With DFT-r2SCAN, we obtain for Fe2Pd3Pt (Cmcm) a d ln M/d ln V of 0.32 and an inverse volume compressibility of 186 GPa. Calculations on La6N5 (C2/m) with DFT-r2SCAN yield a d ln M/d ln V of -0.28 and an inverse volume compressibility of 91.7 GPa. With r2SCAN+U, we obtain for grattarolaite (Fe3O3(PO4)) (R3m) a d ln M/d ln V of 0.13 and an inverse volume compressibility of 153 GPa. With DFT-r2SCAN, we obtain for VMnRuGa (F-43m) a d ln M/d ln V of 2.10 and an inverse volume compressibility of 162 GPa. Calculations on gadolinium dicarbide (I4/mmm) with DFT-r2SCAN yield a d ln M/d ln V of 0.03 and an inverse volume compressibility of 108 GPa. Calculations on Mn2PtAuSb2 (R3m) with DFT-r2SCAN yield a d ln M/d ln V of 0.22 and an inverse volume compressibility of 102 GPa. With DFT-r2SCAN, we obtain for Fe3Ni12Ga (P4/mmm) a d ln M/d ln V of 0.54 and an inverse volume compressibility of 208 GPa. With r2SCAN+U, we obtain for LaNiB3O7 (Cmme) a d ln M/d ln V of 0.00 and an inverse volume compressibility of 206 GPa. Calculations on MnCr2Se6 (C2/m) with r2SCAN+rVV10 yield a d ln M/d ln V of 0.43 and an inverse volume compressibility of 42.0 GPa. With DFT-r2SCAN, we obtain for GdScGe2O7 (C2) a d ln M/d ln V of 0.01 and an inverse volume compressibility of 124 GPa. With DFT-r2SCAN, we obtain for Ta6WFe5 (Cmmm) a d ln M/d ln V of 3.65 and an inverse volume compressibility of 204 GPa. Calculations on La2B5 (C2/c) with DFT-r2SCAN yield a d ln M/d ln V of 2.05 and an inverse volume compressibility of 102 GPa. Calculations on ZrCo2Ga5 (I4/mmm) with DFT-r2SCAN yield a d ln M/d ln V of 6.34 and an inverse volume compressibility of 124 GPa. With DFT-r2SCAN, we obtain for Ti3Au2Ga (P4/mmm) a d ln M/d ln V of 1.16 and an inverse volume compressibility of 139 GPa. With DFT-r2SCAN, we obtain for Ti2NiPd9 (P4/mmm) a d ln M/d ln V of 0.79 and an inverse volume compressibility of 185 GPa. Calculations on SrVSiO5 (C2/c) with r2SCAN+U yield a d ln M/d ln V of 0.40 and an inverse volume compressibility of 142 GPa. Calculations on TiNiB3 (Cmcm) with DFT-r2SCAN yield a d ln M/d ln V of 2.26 and an inverse volume compressibility of 257 GPa. With DFT-r2SCAN, we obtain for Ti6Ga2C (P-62m) a d ln M/d ln V of 10.4 and an inverse volume compressibility of 144 GPa. Calculations on Ag2NbVS4 (P-6m2) with DFT-r2SCAN yield a d ln M/d ln V of 3.95 and an inverse volume compressibility of 76.6 GPa. With DFT-r2SCAN, we obtain for Y4FeGa (P-1) a d ln M/d ln V of 0.78 and an inverse volume compressibility of 47.3 GPa. With DFT-r2SCAN, we obtain for Ti5Mn4Au (P4/mmm) a d ln M/d ln V of 7.64 and an inverse volume compressibility of 92.8 GPa. Calculations on HfZr3Co2 (Fmm2) with DFT-r2SCAN yield a d ln M/d ln V of 5.00 and an inverse volume compressibility of 113 GPa. Calculations on A-site-ordered BaYMn2O6 (C2/m) with r2SCAN+U yield a d ln M/d ln V of 0.52 and an inverse volume compressibility of 165 GPa. Calculations on Y2Sc2C (P-3m1) with DFT-r2SCAN yield a d ln M/d ln V of 0.27 and an inverse volume compressibility of 55.8 GPa.